Computed values

## Cd2BaSb2 (P-3m1, #164), neutral antimony vacancy, 30-atom simulation cell
PBEsol results
DOS near EF (about ±0.4 eV): 0.129 states/eV per atom

## ordered Sn0.125Ge0.875 (Amm2, #38), arsenic dopant on a germanium site (site 2 of 5), dopant: As, 7.14%
rSCAN results
DOS near EF (about ±0.4 eV): 0.151 states/eV per atom

## InTl (R-3m, #166), magnesium dopant on an indium site, 1 out of 16
PBE results
DOS near EF (about ±0.4 eV): 0.574 states/eV per atom

## NiCoP2 (Pmma, #51)
LDA results
DOS near EF (about ±0.4 eV): 0.529 states/eV per atom
maximum zone-centre phonon frequency ω_max of the modelled cell: 407.4 1/cm

## AlIn3Sb2Bi2 (Fmm2, #42)
optB88-vdW results
DOS near EF (about ±0.4 eV): 0.379 states/eV per atom

## ordered WGe0.75Si1.25 (Amm2, #38), neutral tungsten vacancy (next to 1 Ge and 9 Si), 24-atom simulation cell
r2SCAN results
DOS near EF (about ±0.4 eV): 0.204 states/eV per atom

## HfC (Immm)
r2SCAN results
DOS near EF (about ±0.4 eV): 0.124 states/eV per atom

## Ni (I4/mmm, #139), substitutional zinc, +1.5% equibiaxial strain parallel to (001), Zn doping level 3.7%
PBE results
DOS near EF (about ±0.4 eV): 1.512 states/eV per atom
spin polarization near EF: -65.68 %
M_tot per cell: 15.63 μB
max. atomic spin moment ms: 0.661 μB

## ordered Rb0.75Na0.25 (Fm-3m, #225)
rSCAN results
DOS near EF (about ±0.4 eV): 0.715 states/eV per atom

## Ti5Si3C (P6_3/mcm, #193), vanadium dopant on a titanium site (8-fold site), 1 out of 20
PBEsol results
DOS near EF (about ±0.4 eV): 0.531 states/eV per atom

## TaTiSi4 (C2, #5), molybdenum dopant on a titanium site, 1 out of 5
LDA results
DOS near EF (about ±0.4 eV): 0.421 states/eV per atom

## Fe2B (I4/mcm, #140), manganese dopant on an iron site, dopant: Mn, 25%
revPBE results
DOS near EF (about ±0.4 eV): 0.907 states/eV per atom
spin polarization near EF: 5.92 %
M_tot per cell: 5.816 μB
max. atomic spin moment ms: 1.764 μB

## Sn2CuAgNi4 (P4/mmm, #123), antimony dopant on a tin site (14-fold site), dopant: Sb, 25%
r2SCAN results
DOS near EF (about ±0.4 eV): 0.555 states/eV per atom

## TaTiC2 (Pmm2, #25), neutral tantalum vacancy, 32-atom simulation cell
PBE results
remark: doubtful
DOS near EF (about ±0.4 eV): 0.488 states/eV per atom

## ordered Si1.5Ge0.5C (I-4m2, #119), nitrogen dopant on a carbon site, 1 out of 10
PBEsol results
DOS near EF (about ±0.4 eV): 0.218 states/eV per atom

## Pd2Si (P-62m, #189), gallium dopant on a silicon site (site 2 of 2), dopant: Ga, 11.1%
rVV10 results
DOS near EF (about ±0.4 eV): 0.266 states/eV per atom